Crystal; Symmetry; Method; Result
cubic Li1 Sc1 Si1; F-43m; r2SCAN meta-GGA; "D_calc 2.15 g cm⁻³; E_hull (compound itself excluded from the hull) 162 meV per atom; energy of cohesion 3.87 eV per atom"
AgRuTaO5; Imma; r2SCAN meta-GGA; "highest magnetic moment on any atom 0.98 μ_B; magnetisation μ0M 0.00 T; E(lowest non-FM order) − E(FM) -152 meV per magnetic atom"
MgAl3GeN5; P-421m; r2SCAN meta-GGA; net magnetic moment μ 0.0 μB/atom
tetragonal Fe5 Mn1 Pt2; P-4m2; r2SCAN meta-GGA; net magnetic moment μ 2.4 μB/atom